anatase-type zirconium dioxide, La at the Zr position (La_Zr), site fraction 1/18; DFT (r2SCAN); total magnetization of the cell 1 μB; maximum local spin moment 0.119 μB
CdZn4S5 in Cm, neutral Zn vacancy (site 4 of 4), 30-atom cell; vdW-DF-cx (remark: doubtful: the moment doesn't fit the electron count, so bands are partly filled on this k-mesh); total magnetization of the cell 0.872 μB; maximum local spin moment 0.197 μB
Al4P3As in R3m, No. 160, neutral Al-on-P antisite (Al_P) (site 2 of 3), 32-atom supercell; DFT (PBE) (remark: doubtful); total magnetization of the cell 0.218 μB; maximum local spin moment 0.022 μB
H4CdZnO4 in P2/m, No. 10, neutral H-site vacancy (V_H) (site 2 of 2), 30-atom supercell; rev-vdW-DF2; total magnetization of the cell 0.992 μB; maximum local spin moment 0.291 μB
wurtzite aluminum arsenide in P6_3mc, No. 186, neutral Al-on-As antisite (Al_As), 36-atom supercell; DFT (PBE) (remark: doubtful); total magnetization of the cell 0.499 μB; maximum local spin moment 0.047 μB
ZrTi3O8 in Pm, No. 6, neutral Ti self-interstitial (Ti_i), 24-atom supercell; r2SCAN+rVV10; total magnetization of the cell 2 μB; maximum local spin moment 0.679 μB
B2 FeCo, Al at the Fe position (Al_Fe), site fraction 1/16; DFT (PBEsol); total magnetization of the cell 67.57 μB; maximum local spin moment 2.722 μB
WSSe, Bi at the S position (Bi_S) in a sheet, site fraction 1/12; DFT (PBE) (remark: doubtful); total magnetization of the cell 1 μB
CoZnO3 in R-3, No. 148, Mg at the Zn position (Mg_Zn), site fraction 1/8; DFT (PBEsol); total magnetization of the cell 8 μB; maximum local spin moment 0.684 μB
strontium hydride bromide (SrHBr) in P4/nmm, No. 129, neutral Br self-interstitial (Br_i), 24-atom supercell; DFT (PBE) (remark: doubtful: a label or description may not fit the structure that was computed); total magnetization of the cell 1 μB; maximum local spin moment 0.054 μB
HfTiZr2O8 in I-42m, No. 121, neutral Zr-site vacancy (V_Zr), 24-atom supercell; DFT (PBEsol); total magnetization of the cell 4 μB; maximum local spin moment 0.428 μB
EuGaAl2As in P3m1, No. 156, Fe at the Al position (Fe_Al) (7-fold site), site fraction 1/12; DFT (r2SCAN); total magnetization of the cell 45.49 μB; maximum local spin moment 6.808 μB
MgZn3O4 in P3m1, No. 156, neutral Zn-site vacancy (V_Zn) (site 1 of 3), 32-atom supercell; DFT (r2SCAN) (remark: doubtful: the moment doesn't fit the electron count, so bands are partly filled on this k-mesh); total magnetization of the cell 1.75 μB; maximum local spin moment 0.413 μB
lithium chloride (LiCl) in Immm, No. 71, neutral Cl self-interstitial (Cl_i), biaxial ε_∥ = +1.6% on (110), 32 atoms/cell; DFT (PBEsol); total magnetization of the cell 1 μB; maximum local spin moment 0.209 μB
NaCoF4 in Cmmm, No. 65, O at the F position (O_F) (next to 1 Co), 12.5% O-doped; DFT-LDA; total magnetization of the cell 7 μB; maximum local spin moment 3.096 μB
PbSi5C6 in P3m1, neutral C vacancy (site 5 of 6), 36-atom cell; PBE+D3 (remark: doubtful); total magnetization of the cell 0.253 μB; maximum local spin moment 0.062 μB
alpha-gallium(III) oxide, N at the O position (N_O), 16.7% N-doped; MS2; total magnetization of the cell 1 μB; maximum local spin moment 0.285 μB
double perovskite Ba2NiMoO6, neutral Ba-site vacancy (V_Ba), 30-atom supercell; DFT (PBE); total magnetization of the cell 6.003 μB; maximum local spin moment 1.598 μB
zinc thiochromite (ZnCr2S4) in I4_1/amd, No. 141, In at the Zn position (In_Zn), site fraction 1/4; DFT (PBE) (remark: doubtful: the moment doesn't fit the electron count, so bands are partly filled on this k-mesh); total magnetization of the cell 23.11 μB; maximum local spin moment 2.837 μB
Li2HgI4 in P-42m, neutral Li vacancy, 28-atom cell; DFT (PBE); total magnetization of the cell 0.998 μB; maximum local spin moment 0.127 μB
HfZr3O8 in Amm2, No. 38, Y at the Zr position (Y_Zr) (site 2 of 2), site fraction 1/6; DFT (r2SCAN); total magnetization of the cell 1 μB; maximum local spin moment 0.106 μB
Bi2Al4O9 in Pbam, No. 55, neutral Al-site vacancy (V_Al) (6-fold site), 30-atom supercell; DFT (PBE) (remark: doubtful: the moment doesn't fit the electron count, so bands are partly filled on this k-mesh); total magnetization of the cell 2.629 μB; maximum local spin moment 0.440 μB
BaSrTiSnO6 in F-43m, No. 216, La at the Ba position (La_Ba), site fraction 1/4; DFT-LDA; total magnetization of the cell 0.995 μB; maximum local spin moment 0.158 μB
Li4NF in I4_1/a, No. 88, neutral F self-interstitial (F_i), 24-atom supercell; DFT (PBEsol); total magnetization of the cell 1 μB; maximum local spin moment 0.237 μB
HfTiO4 in P21/m, N substituting for O (site 1 of 4), 1 in 16; DFT (r2SCAN); total magnetization of the cell 1 μB; maximum local spin moment 0.618 μB
SnGe2Si3N8 in C2, No. 5, Ga at the Si position (Ga_Si) (site 2 of 2), site fraction 1/6; DFT (r2SCAN); total magnetization of the cell 1 μB; maximum local spin moment 0.465 μB
HfSn3O8 in Cmmm, No. 65, Bi at the Sn position (Bi_Sn) (site 1 of 2), site fraction 1/6; WC (remark: doubtful); total magnetization of the cell 0.229 μB; maximum local spin moment 0.042 μB
willemite-II silicon nitride, neutral Si-site vacancy (V_Si), 28-atom supercell; DFT (PBEsol); total magnetization of the cell 4 μB; maximum local spin moment 0.405 μB
Mg2PCl in P3m1, neutral Mg vacancy (4-fold site), 36-atom cell; DFT (PBE) (remark: doubtful); total magnetization of the cell 0.214 μB; maximum local spin moment 0.025 μB
Hf2Sn2S3Se5 in Pm, No. 6, Cl at the Se position (Cl_Se) (site 2 of 5), site fraction 1/10; r2SCAN+D3(BJ) (remark: doubtful); total magnetization of the cell 0.483 μB; maximum local spin moment 0.086 μB
YSc2InN4 in I4/mmm, No. 139, neutral Y-site vacancy (V_Y), 32-atom supercell; DFT (r2SCAN); total magnetization of the cell 3 μB; maximum local spin moment 0.329 μB
GeSi5N8 in I-4, No. 82, neutral Si-site vacancy (V_Si) (site 2 of 2), 28-atom supercell; DFT-LDA; total magnetization of the cell 4 μB; maximum local spin moment 0.237 μB